{"compound": "In-Ga-O in the amorphous phase (In:Ga at. ratio 1:2)", "system": "O atom (bonded to 1 In and 2 Ga; 3.94 Å from the defect) at an O vacancy holding one H (charge -1; as H on metal; the missing O was bonded to 1 In and 3 Ga; nearest metals In at 2.0 Å, Ga at 2.1 Å, Ga at 2.2 Å, Ga at 2.4 Å and Ga at 3.2 Å)", "method": "DFT-r2SCAN", "remark": "such values missed their lab check; a learned potential made the glass; metals trap two of the electrons, and in HSE06 such forms are almost never as stable as charge +1", "¹⁷O NMR quadrupolar coupling parameter C_Q [MHz]": 3.19, "quadrupolar asymmetry": 0.51}
{"compound": "gaseous AsI3", "system": "name: arsenic triiodide", "method": "binary-encounter-Bethe (BEB) theory on Hartree-Fock orbitals with an ωB97M-V threshold", "remark": "not checked against measurements", "total electron-impact ionization cross section at 70 eV [Å²]": 18.8, "total electron-impact ionization cross section at 100 eV [Å²]": 17.1, "total electron-impact ionization cross section at 200 eV [Å²]": 12.3, "total electron-impact ionization cross section at 500 eV [Å²]": 6.67, "total electron-impact ionization cross section at 1000 eV [Å²]": 3.92}
{"compound": "gaseous Hf(NH2)(NMe2)", "system": "name: amido(dimethylamido)hafnium", "method": "ωB97X-D3(BJ)", "Hf Hirshfeld charge [e]": 0.33, "stockholder (Hirshfeld) charge on the amido ligand [e]": -0.19, "q_Hirshfeld(NMe2) [e]": -0.14}
{"compound": "W", "space_group": "Im-3m", "system": "Ag on W's site at the top of the slip by 1/2[1-11] on (110)", "method": "RPBE on r²SCAN geometries", "remark": "not checked against measurements; the reference site may not be converged", "segregation energy at the site closest to the fault plane (negative = bound) [eV]": -0.984}
{"compound": "GaN", "space_group": "P63mc", "system": "ordered alloy with In on 1 of 4 Ga sites, wurtzite structure, neutral Ga3InN4 cell of symmetry P3m1, In fills whole (0001) planes, in tension along [0001], other stresses relaxed", "method": "DFT-r2SCAN", "strain energy at 14% tensile strain [meV atom⁻¹]": 205.8, "strain energy at 14.6% tensile strain [meV atom⁻¹]": 219.7, "strain energy at 15% tensile strain [meV atom⁻¹]": 229.7, "strain energy at 15.6% tensile strain [meV atom⁻¹]": 244.4, "strain energy at 16.2% tensile strain [meV atom⁻¹]": 258.9, "strain energy at 17.5% tensile strain [meV atom⁻¹]": 285.9}
{"compound": "gas-phase reaction Ta(OMe)5 + HF → TaF(OMe)4 + MeOH", "method": "CCSD(T)//PBE0-D3(BJ)", "remark": "not checked against measurements", "enthalpy change of the reaction at 298 K [kJ/mol]": -39.7}
{"compound": "O2 on hydroxylated wz-ZnO(0001) with 5.6 nm⁻² bridging OH", "system": "molecularly adsorbed at 0.92 per nm²", "method": "RPBE-D3//r²SCAN+rVV10", "remark": "not checked against measurements; the slab has an unscreened polarization field", "energy of adsorption, negative when adsorption is favorable [eV]": -0.16}
{"compound": "the (22-43) twin boundary in WC-type MoP", "method": "DFT-r2SCAN", "remark": "not checked against measurements", "work of separation from the relaxed surface energies of the pristine crystal [J/m2]": 2.71, "bulk W_sep on the GB planes [J/m2]": 4.65}